Calculated properties

1. In8N7As [Pm], neutral In vacancy (site 8 of 8), 32-atom cell, from the pure elements: HSE06 (remark: doubtful: it includes the strain energy of another functional's geometry) defect formation energy 1.3 eV
2. Ruddlesden–Popper Sr3Ti2O7 [I4/mmm], Ir substituting for Sr (9-fold site), 1 in 12: r2SCAN substitution energy 8.5 eV
3. Ti7CN6 [C2/m], neutral Ti vacancy (site 1 of 4), 42-atom cell, from the pure elements: HSE06 (remark: doubtful: it includes the strain energy of another functional's geometry) defect formation energy 4.3 eV
4. Mo2VSe5Te [Cm], 2D sheet, 1 layer: BEEF-vdW net moment 0.1 μB per atom
5. Y2PdCuAl4 [Amm2], nickel substituting for copper (Ni_Cu), 1 in 4: r2SCAN lattice constant a 6.852 Å, lattice constant b 4.209 Å, lattice constant c 10.27 Å, mean distance from the doped site to its 9 nearest neighbours 2.665 Å, change in volume per atom 0.022 %
6. ordered In0.6Ga0.4Te(110) [I4/mmm], 9.1 Å film: r2SCAN (remark: doubtful: the k-mesh, or the interpolation on it, may be too coarse) density of states within about 0.2 eV of the Fermi level 0.401 states/eV per atom
7. Y3ZnGa2(10-10) [P-3m1], 4.3 Å film: HSE06 (remark: doubtful: it includes the strain energy of another functional's geometry) surface energy 1.2 J/m²
8. Ba2CdB2O6(100) [C2/m], 8.5 Å film: r2SCAN surface energy 0.8 J/m²
9. Nb3V3Fe2 [Fmmm]: MACE-MPA-0 (machine-learned potential) volume 15 Å³ per atom
10. Pd6Sb2P [P31m], neutral palladium-site vacancy (V_Pd) (11-fold site), 27-atom cell, from the pure elements: LDA (remark: doubtful: it includes the strain energy of another functional's geometry) defect formation energy 0.6 eV
11. Ga4Al3P7 [Imm2], Si substituting for Ga (site 1 of 2), 1 in 8: PBEsol substitution energy 1.2 eV
12. SrGa3Al4 [P4/mmm], tin substituting for aluminum (Sn_Al), 1 in 16: r2SCAN-L density of states within about 0.4 eV of the Fermi level 0.275 states/eV per atom
13. Ti3Au4 [I4/mmm]: PBEsol lattice constant a 3.349 Å, lattice constant c 20.52 Å, density 13.44 g/cm³, mean distance to the nearest neighbour 2.738 Å, mean distance from Au to its 10 nearest neighbours 2.815 Å
14. Na3SmBr6 [R-3], iodine substituting for bromine (I_Br), 8.33% I: PBEsol lattice constant a 7.401 Å, lattice constant c 20.36 Å, mean distance from the doped site to its 4 nearest neighbours 3.173 Å, change in volume per atom 1.712 %
15. Sc6Zr2Ag, (10-10) film, about 15 Å thick (on the ordered crystal's own axes), with Y for the outermost Sc: HSEsol work function 3.6 eV
16. Ba6PtS5 [C2/m]: SCAN+rVV10 theoretical smallest direct gap 2.901 eV
17. Rh2AgGa2(100) [P4/mbm], 10.6 Å film: r2SCAN+D3(BJ)-ATM density of states within about 0.2 eV of the Fermi level 0.430 states/eV per atom
18. Ca3Mg2Al(110) [P4/mmm], 10.8 Å film: r2SCAN work function 3.1 eV
19. TaB2(110) [I41/amd], 11.2 Å film: HSE06 density of states within about 0.2 eV of the Fermi level 0.200 states/eV per atom
20. Rb2PuCl6 [P-3m1]: mBEEF theoretical widest gap near the Fermi level 0.989 eV, theoretical gap between filled and empty levels 0.702 eV
21. ZrPd5Zn4 [P4/mmm], Al substituting for Zn (site 2 of 2), 1 in 16: PBEsol density of states within about 0.4 eV of the Fermi level 0.435 states/eV per atom
22. Zr2Pt2Ga(010) [C2/c], 8.4 Å film: PBEsol density of states within about 0.2 eV of the Fermi level 0.843 states/eV per atom
23. HfNiCuIn [F-43m]: BLYP density of states within about 0.4 eV of the Fermi level 0.442 states/eV per atom
24. orthorhombic LaLuO3: PBEsol lattice constant a 5.983 Å, lattice constant b 8.335 Å, lattice constant c 5.787 Å, density 8.329 g/cm³, mean distance to the nearest neighbour 2.230 Å, mean distance from La to its 8 nearest neighbours 2.640 Å
25. Y2Sc2AlN5 [C2/m], (110) surface, 12.1 Å film: LDA electron affinity 2.5 eV
26. La2FeSnO6 [R-3], neutral tin-site vacancy (V_Sn), 40-atom cell, from the pure elements: r2SCAN+rVV10 (remark: not the ground state) defect formation energy 0.4 eV
27. GeSiN2O [Pc]: HSE06 theoretical widest gap near the Fermi level 4.779 eV, theoretical gap between filled and empty levels 4.779 eV
28. K2Se5 [C2/m], neutral selenium-site vacancy (V_Se) (4-fold site), 28-atom cell: r2SCAN mean outward shift of the defect site's first shell of neighbours 0.247 Å, largest shift of a host atom 1.550 Å
29. filled skutterudite LaRu4As12, tin substituting for arsenic (Sn_As), 1 in 24: rev-vdW-DF2 (remark: doubtful: it includes the strain energy of another functional's geometry) substitution energy 1.1 eV
30. HfVMn4 [F-43m]: TM (remark: doubtful) density of states within about 0.4 eV of the Fermi level 1.293 states/eV per atom, spin polarisation near the Fermi level 14.00 %, largest spin moment on one atom 0.871 μB
31. Mg2CdHg4Te7 [Cm]: r2SCAN lattice constant a 8.022 Å, lattice constant b 4.631 Å, lattice constant c 26.48 Å
32. α-Li2IrO3 [C2/m], (010) surface, 12.6 Å film: r2SCAN ionization potential 5.5 eV